Simulation summary

With HSE06 (relaxed in HSE06), we obtain for N on O's site in amorphous Ga-Zn oxide (Ga:Zn = 1:1) (at an O site originally bonded to Ga at 1.83 Å, Zn at 1.97 Å, Zn at 2.07 Å, Zn at 2.31 Å) (remark: a learned potential made the glass; not checked against measurements, and a related check on crystals missed; one site in one model) an effective correlation energy U of 0.24 eV.